According to PET-OMat-S (machine-learned potential), orthorhombic In2Al2PAs3 in No. 65 (at 4 gigapascals) has an average volume per atom of 19.7 Å³/atom.
At the PBEsol level, monoclinic Au6CuAl2 in No. 12 (biaxial ε∥ = +1.2%, (001) plane) shows an average volume per atom of 16.1 Å³/atom.
At the r2SCAN+rVV10 level, In2STe2 in R-3m shows an average volume per atom of 28.5 Å³/atom.
According to MACE-MPA-0 (machine-learned potential), tetragonal YbFCl in No. 129 (at 6 gigapascals) has an average volume per atom of 15.2 Å³/atom.